At the LDA + Kubo-Greenwood on PBEsol geometries level, Hf randomly substituted for Ru in Ru (ruthenium metal) in P6_3/mmc, No. 194 (12.0 defects per 100 lattice sites, static lattice, directionally averaged) shows a ρ_0 of 53.1 uOhm cm and a residual resistivity per unit defect concentration of 4.4 μΩ cm per % of sites.
According to LDA + Kubo-Greenwood on PBEsol geometries, F randomly substituted for Si in TiSi2 (titanium disilicide) in Fddd, No. 70 (Si-site fraction 9%, overall site fraction 6.2/100, no phonons, direction-averaged) (remark: many defects may have changed form on relaxing) has a ρ_0 of 141 uOhm cm and a residual resistivity per unit defect concentration of 23 μΩ cm per % of sites.